First-principles data

According to GGA-PBEsol, monoclinic Li2SiSe2S (space group Cc) has a formation energy of -0.94 eV per atom.
According to GGA-PBEsol, rhombohedral CdSiCl6 (space group R-3) has a formation energy of -1.03 eV per atom.
According to r²SCAN, triclinic Ga4In2N2SbAs3 (space group P1) has a formation energy of -0.26 eV per atom.
According to GGA-PBEsol, MgZrIrMn (space group F-43m) has a formation energy of -0.28 eV per atom.